r²SCAN gives ordered Hf$_{0.25}$Zr$_{0.25}$Ti$_{0.5}$O$_{2}$ (P$\bar{4}$2m) a formation energy of -3.5 eV/atom. r²SCAN predicts that Pb$_{3}$Zn$_{3}$SeTe$_{5}$ (Cm) (remark: doubtful: it includes the strain energy of another functional's geometry) has a formation energy of -0.4 eV/atom. r²SCAN predicts that RbCuAlF$_{6}$ (P312) has a formation energy of -3.0 eV/atom. HSE06 predicts that NbCu$_{2}$CoAl$_{2}$ (Pmma) has a formation energy of -0.1 eV/atom. GGA-PBEsol predicts that TiRuIr2Si5 (P3m1) has a formation energy of -0.6 eV/atom. MACE-MPA-0 (machine-learned potential) gives MgTaRuPt (F$\bar{4}$3m) a formation energy of -0.5 eV/atom. WC gives MnTiVO$_{4}$ (Cm) (remark: doubtful: it includes the strain energy of another functional's geometry) a formation energy of -2.4 eV/atom. SCAN+rVV10 gives Ti$_{8}$Pt (I4/mmm) (remark: doubtful: it includes the strain energy of another functional's geometry) a formation energy of -0.2 eV/atom. GGA-PBEsol predicts that CaPdPO$_{6}$ (P312) has a formation energy of -1.7 eV/atom. HSE06 predicts that Cs$_{2}$MnF$_{4}$ (I4/mmm) (remark: doubtful: it includes the strain energy of another functional's geometry) has a formation energy of -2.9 eV/atom. GGA-PBEsol gives Sc$_{3}$In$_{3}$Sb$_{2}$S$_{4}$ (P$\bar{1}$) a formation energy of -1.0 eV/atom. GGA-PBEsol gives Ta$_{2}$AlC MAX phase (P6$_{3}$/mmc) a formation energy of -0.6 eV/atom. rSCAN predicts that WRu$_{2}$Ga (P4/mmm) (remark: doubtful: it includes the strain energy of another functional's geometry) has a formation energy of -0.2 eV/atom. r²SCAN gives CoCrCl$_{6}$ (R$\bar{3}$) a formation energy of -1.0 eV/atom. GGA-PBEsol predicts that PbHg$_{3}$Te$_{4}$ (Cm) (remark: doubtful: a label or description may not fit the structure that was computed) has a formation energy of -0.1 eV/atom. OFR2 predicts that Mo6Pt7 (R-3m) (remark: doubtful: it includes the strain energy of another functional's geometry) has a formation energy of 0.0 eV/atom. MACE-MPA-0 (machine-learned potential) predicts that Fe$_{2}$CrMn (Fm$\bar{3}$m) has a formation energy of 0.1 eV/atom. GGA-PBEsol gives PbAl$_{2}$S$_{4}$ (I422) a formation energy of -0.9 eV/atom. TPSS predicts that ordered IrNiGe$_{1.5}$Si$_{0.5}$ (Pm) (remark: doubtful: it includes the strain energy of another functional's geometry) has a formation energy of -0.4 eV/atom. GGA-PBEsol predicts that CsNa$_{2}$AsSe$_{4}$ (I$\bar{4}$2m) has a formation energy of -0.7 eV/atom. r²SCAN predicts that U$_{2}$SbN$_{2}$ (P$\bar{3}$m1) has a formation energy of -1.4 eV/atom. LDA gives NiGe (P63/mmc) (remark: doubtful: it includes the strain energy of another functional's geometry) a formation energy of -0.4 eV/atom. HSE06 predicts that Mg$_{3}$Be$_{2}$Se$_{4}$Te (Imm2) has a formation energy of -1.1 eV/atom. GGA-PBEsol predicts that ZnPb$_{4}$SSe$_{4}$ (I4/m) has a formation energy of -0.5 eV/atom.